| formula | symmetry | functional | remark | result |
|---|---|---|---|---|
| BaCo₂B₂ | I4/mmm, No. 139 | HSE06 | doubtful: it includes the strain energy of another functional's geometry | formation energy -0.03 eV per atom |
| ordered NbSe₀.₅S₁.₅ | Cm, No. 8 | LDA | doubtful: it includes the strain energy of another functional's geometry | formation energy -1.15 eV per atom |
| SrTi₂Pt₂ | I4/mmm, No. 139 | r2SCAN | - | volume 20.9 Å³ per atom |
| ScClIBr | C2, No. 5 | rVV10 | - | bulk modulus 14 GPa |